[r²SCAN ΔSCF on r²SCAN+rVV10 geometries] OH-terminated m-HfO2(-111) (terminal OH: 2.3 nm⁻², bridging OH: 2.3 nm⁻²), surface Hf atom (bonded to 6 O, and to Si of the adsorbate; 1.8 Å below the adsorbate-free surface's top heavy atom) beside intact adsorbed SiF2, adsorbed at an areal density of 0.76/nm² (remark: its lab check passed, but had no case like this; its calibration, in a metal, may not carry over; less sure for a transition metal in a compound): Hf 4f7/2 core-level binding energy (CLBE, from the surface's pre-adsorption vacuum level, aligned to one measured peak) = 21.17 eV